Calculated properties

crystal	symmetry	case	theory	remark	result
Fr₂WOCl₅	I4mm, no. 107	(001)-plane biaxial strain: +2%	r²SCAN	doubtful: the average over energy may be far from the value at the Fermi level itself, and can even change the other way	density of states within about 0.2 eV of the Fermi energy 0.543 states/eV per atom
Bi2O2Te	I4/mmm	-1.6% biaxial strain in the (110) plane	MACE-MPA-0 (machine-learned potential)	-	mean atomic volume 20 Å^3/atom
SrLaIr4Ge4	Cmmm	-	vdW-DF-C09	-	mean atomic volume 19 Å^3/atom
MgCdSSe	P3m1, no. 156	-	GGA-PBEsol	without LO-TO splitting	ω_max(Γ) 331 cm-1
Ti₄Se₇S	Cm, no. 8	-	DFT-LDA	-	density of states within about 0.4 eV of the Fermi energy 0.382 states/eV per atom
AlB₂P₃	P3m1, no. 156	-	PET-MAD-S 1.6 (machine-learned potential)	-	softest optical mode frequency at q = 0 (negative if unstable) 117.2 cm-1
Si3GeO8	R-3	-	r²SCAN	without LO-TO splitting	ω_max(Γ) 833 cm-1
Mg2SeTe	P3m1	at 1.5 GPa	mBEEF	-	theoretical minimum direct energy gap 2.848 eV